Computed values

W₂MoReS₈, nanosheet / DFT-PBEsol (remark: doubtful) / density of states within about 0.4 eV of the Fermi level 0.365 states/eV per atom
AgRh [P4/mmm] / LAK / density of states within about 0.4 eV of the Fermi level 0.854 states/eV per atom / spin polarisation near the Fermi level -62.84 % / largest spin moment on one atom 1.244 μB
Hf4TiC5 [C2/m], Nb substituting for Hf (site 2 of 2), 1 in 12 / vdW-DF2 / density of states within about 0.4 eV of the Fermi level 0.168 states/eV per atom
Ru₅Pt₃ [Pmm2, No. 25] / DFT-r2SCAN / density of states within about 0.4 eV of the Fermi level 1.103 states/eV per atom
AlCu [R3̄m, No. 166], neutral antisite copper on the aluminum sublattice, 32-atom cell / DFT-r2SCAN (remark: doubtful) / density of states within about 0.4 eV of the Fermi level 0.306 states/eV per atom
LiInOTe [Pmm2, No. 25], gallium-on-indium substitution, 1 in 8 / DFT-PBE / density of states within about 0.4 eV of the Fermi level 0.204 states/eV per atom
MoCrB8 [P-1] / PW91 / density of states within about 0.4 eV of the Fermi level 0.118 states/eV per atom
Ru₃Cu [P6̄m2, No. 187], silver-on-copper substitution, 11.1% Ag / DFT-PBE / density of states within about 0.4 eV of the Fermi level 0.792 states/eV per atom
WMoSe₂Te₂ [Pm, No. 6], antimony-on-selenium substitution (site 3 of 4), 25% Sb / r2SCAN+rVV10 / density of states within about 0.4 eV of the Fermi level 0.353 states/eV per atom
delafossite PdCoO2 [R-3m] / DFT-PBE / density of states within about 0.4 eV of the Fermi level 0.339 states/eV per atom
CaCu₅ [P6/mmm, No. 191], neutral vacant calcium site, 36-atom cell / DFT-PBEsol / density of states within about 0.4 eV of the Fermi level 0.380 states/eV per atom
HfZr2N3 [P-3m1], neutral N interstitial, 24-atom cell / DFT-PBEsol / density of states within about 0.4 eV of the Fermi level 0.252 states/eV per atom
Ti3MoSe4Te4 [P3m1] / DFT (LDA) / density of states within about 0.4 eV of the Fermi level 0.604 states/eV per atom
niobium hemicarbide [P3̄m1, No. 164], nitrogen-on-carbon substitution, under -1% of biaxial strain in the (0001) plane, 25% N / AM05 / density of states within about 0.4 eV of the Fermi level 0.442 states/eV per atom
In₄P₃N [P4̄3m, No. 215] / DFT-PBEsol (remark: doubtful) / density of states within about 0.4 eV of the Fermi level 0.061 states/eV per atom
MnTaSe₂Te₂ [P6̄m2, No. 187], lead-on-manganese substitution, 1 in 4 / rVV10 (remark: not the ground state) / density of states within about 0.4 eV of the Fermi level 0.648 states/eV per atom / spin polarisation near the Fermi level 1.10 % / largest spin moment on one atom 2.733 μB
Fe3CoNi8 [P2/m], neutral Fe-on-Ni antisite (site 2 of 5), 24-atom cell / DFT (LDA) / density of states within about 0.4 eV of the Fermi level 0.908 states/eV per atom / spin polarisation near the Fermi level -40.75 % / net spin moment of the cell 30.42 μB / largest spin moment on one atom 2.632 μB
ZrTaTe₄ [P3̄m1, No. 164], chromium-on-tantalum substitution, 1 in 4 / DFT-PBE / density of states within about 0.4 eV of the Fermi level 0.438 states/eV per atom / spin polarisation near the Fermi level 1.47 % / net spin moment of the cell 2.798 μB / largest spin moment on one atom 3.310 μB
rock-salt yttrium(III) phosphide [Fm3̄m, No. 225], barium-on-yttrium substitution, 1 in 16 / DFT-PBEsol / density of states within about 0.4 eV of the Fermi level 0.174 states/eV per atom
RuNiGe4 [R-3m], neutral Ni vacancy, 24-atom cell / DFT-r2SCAN / density of states within about 0.4 eV of the Fermi level 0.402 states/eV per atom
Ga3AlN2As2 [Cmm2], neutral N-on-As antisite, 32-atom cell / DFT-PBEsol / density of states within about 0.4 eV of the Fermi level 0.106 states/eV per atom
TaSSe [P3m1, No. 156], neutral vacant selenium site (site 4 of 4), 36-atom cell / PBE+D3(BJ) / density of states within about 0.4 eV of the Fermi level 0.582 states/eV per atom
NbMoN₂ [P3̄m1, No. 164], indium-on-molybdenum substitution, 1 in 8 / DFT-PBE / density of states within about 0.4 eV of the Fermi level 0.379 states/eV per atom
NiFe [Cmmm], Ru substituting for Fe (site 1 of 2), 1 in 18 / DFT-PBE / density of states within about 0.4 eV of the Fermi level 0.928 states/eV per atom / spin polarisation near the Fermi level -43.63 % / largest spin moment on one atom 2.713 μB